ωB97M-V//ωB97X-D3(BJ) run on AsOI⁺ formation from gas-phase AsO2I (e⁻ + AsO2I → AsOI⁺ + O + 2e⁻) (remark: not checked against measurements) finished: E_th (thermochemical, 0 K) = 12.29 eV
transition-state theory on r²SCAN+rVV10 run on amorphous Si3N4 film surface with NH2 and NH site densities of 4.3 and 4.3 nm⁻², respectively, reaction [C2H2O2]H* + RuO4 → [C2H2O2]ORuO2(OH)* at a full inhibitor layer of acetic acid (bound by AcOH + NH2* → C2H3O2* + NH3; 4.3 per nm²), less one molecule per cell,, cell footprint 1.16 nm², gas pressure set to 10 Pa (remark: not checked against measurements; its edge-sharing tetrahedra may be unusually reactive; one patch of a glass that a learned potential made; the slab has a lower form; with estimated vibrations) finished: log₁₀ of the net reaction rate per surface site (s⁻¹) at 150 °C, side reactions ignored = -7.4, log₁₀ of the net reaction rate per surface site (s⁻¹) at 250 °C, side reactions ignored = -5.9, log₁₀ of the net reaction rate per surface site (s⁻¹) at 350 °C, side reactions ignored = -5.0
DFT (r2SCAN) run on Mo (Im-3m, no. 229), self-supporting film (orientation (100), thickness 3.94 nm), thickness 25 ML, temperature 300 K, current direction [001], resolved by atomic-sphere weights finished: layer-resolved ballistic conductance fraction (layer 7 from the top) = 3.8 %, layer-resolved ballistic conductance fraction (layer 8 from the top) = 3.5 %, layer-resolved ballistic conductance fraction (layer 9 from the top) = 3.7 %, layer-resolved ballistic conductance fraction (layer 10 from the top) = 3.4 %, layer-resolved ballistic conductance fraction (layer 11 from the top) = 3.7 %, layer-resolved ballistic conductance fraction (layer 12 from the top) = 3.5 %
r²SCAN+rVV10 run on OSG (SiCOH) with a Si-CH2-Si to Si-O-Si ratio of 1:3 (Si32C16O48H32 cell), reaction Si-C + HCl → Si-Cl + H-C of one molecule with one Si-C bond, transition state for one representative 1.86 Å Si–C bond, attacked Si coordinated by 2 O and 2 C, leaving C by 2 H and 2 Si at 107°, 110° and 115° to that bond (remark: the glass is a bond-switching model) finished: q_Bader(attacked Si) = 2.99 e, partial charge (Bader) on the leaving C = -0.86 e, Bader charge of the molecule-derived Cl = -0.72 e, net Bader charge on the transferring H = -0.04 e
r²SCAN+rVV10 run on fluorinated (010)-oriented beta-phase Ga2O3, fluorine areal density 11.6×10¹⁴ cm⁻², ligand transfer F* + AlCl(CH3)2 → Cl* + AlF(CH3)2, which hands Cl to a top Ga atom (originally bonded to 3 F and 2 O; already with 2 Cl in place of as many F), surface area of 1.37 nm² per cell (remark: not checked against measurements; other bonds change too; the surface is metastable, as it has a lower form) finished: reaction energy before product desorption, relative to the separated reactants = -1.81 eV
RPBE on rescaled r²SCAN geometries run on TiAl3 (I4/mmm, no. 139), self-supporting film (orientation (112), thickness 0.46 nm), D022 structure, 2 atomic layers, 300 K, current along [1-10] (remark: not checked against measurements; functionals differ widely on its moments) finished: conductance per unit width in the ballistic limit (Fermi energy shifted by -0.2 eV) = 4.13 G₀/nm, conductance per unit width in the ballistic limit (Fermi energy shifted by -0.1 eV) = 2.61 G₀/nm, conductance per unit width in the ballistic limit (Fermi energy shifted by +0.1 eV) = 2.39 G₀/nm, conductance per unit width in the ballistic limit (Fermi energy shifted by +0.2 eV) = 2.40 G₀/nm
RPBE//r²SCAN+rVV10 run on (100)-oriented MgO with a clean surface, reaction Mg* + CF3COOH(g) → Mg(CF3COO)* + H* (on O) at a top Mg atom (originally bonded to 5 O), surface area of 1.41 nm² per cell (remark: not checked against measurements) finished: ΔE_uptake of the ligand = -0.70 eV
r²SCAN ΔSCF on r²SCAN+rVV10 geometries run on clean α-Al2O3(0001) surface, Si atom (in H5Si2; bonded to 3 H and Si) of reacted Si2H6 (split into H5Si2 (on O) and H (on Al)), 0.73 nm⁻² coverage (remark: its lab check passed, but had no case like this; other products may be lower) finished: E_B(Si 2p3/2) (adsorbate-free surface E_vac = 0, calibrated to one experimental line) = 106.23 eV
RPBE//r²SCAN+rVV10 run on fluorinated (10-10) facet of wurtzite-phase ZnO carrying 11.9 F per square nanometre, reaction Zn* + 2 F* + CH3SH(g) → Zn vacancy + ZnF(SCH3)(g) + HF(g) at a top Zn atom (originally bonded to 4 F and 1 O), surface area of 1.34 nm² per cell (remark: r2SCAN+rVV10 missed its lab check on which materials etch; the surface is metastable, as it has a lower form) finished: overall ΔE per removed atom = 1.14 eV
transition-state theory on optB88-vdW//r²SCAN+rVV10 run on amorphous SiO2 with 4.1 OH per nm², reaction C2H5O* + H* → EtOH at a full inhibitor layer of ethanol (bound by EtOH + OH* → C2H5O* + H2O; 3.4 per nm²), 1.45 nm² cell (remark: r2SCAN+rVV10 missed its lab check on layers' densities and losses; a lower path may exist; one patch of a glass that a learned potential made; the products lie above the transition state; the slab has a lower form) finished: k_B T² d ln k_fwd/dT at 250 °C = 1.52 eV, log10 k_fwd (k_fwd in s⁻¹) at 250 °C = -2.0
ωB97M-V//ωB97X-D3(BJ) run on gaseous Al2Cl6, name: aluminium trichloride dimer (remark: not checked against measurements) finished: electron affinity (adiabatic, anion rearranged) = 1.38 eV
r²SCAN+rVV10 run on hydrogen-passivated Si(100)-2×1 surface with one hydrogen atom on each dimer atom, etch step (*Si)2SiBr2 + HBr(g) → (*Si)SiBr3 + *SiH (HBr breaking the Si-Si back bond; once the site has reacted with 1 HBr), simulation cell of 1.18 nm² finished: ΔE_ZPE, adsorbed reactant to TS = -0.03 eV, ΔZPE (separated reactants → TS) = -0.01 eV, zero-point vibrational energy (ZPVE) correction to the pre-reaction adsorption energy = 0.02 eV, change in zero-point energy from the separated reactants to the product = 0.07 eV